DFT results

Ta6C5 (space group C2/m) by DFT (r2SCAN) => magnetic moment per atom 0.0 μ_B/atom
Mn7Ni8Be (space group Pm-3m) by DFT (r2SCAN) => magnetic moment per atom 2.1 μ_B/atom
V2SiO4 (space group Imma) by DFT (r2SCAN) => magnetic moment per atom 0.0 μ_B/atom
TeO3 (space group R32) by r2SCAN+rVV10 => magnetic moment per atom 0.0 μ_B/atom